First-principles data

## Ga3IrSe3 in No. 8
r²SCAN+rVV10 results
shear modulus μ: 52 GPa
Young modulus: 131 GPa

## TiRuP in No. 62, no spin
r2SCAN meta-GGA results
shear modulus μ: 109 GPa
Young modulus: 284 GPa

## HfHg3 in No. 221
r2SCAN meta-GGA results
shear modulus μ: 26 GPa
Young modulus: 72 GPa

## Zr3Co in Cmcm, no spin
r2SCAN meta-GGA results
shear modulus μ: 35 GPa
Young modulus: 93 GPa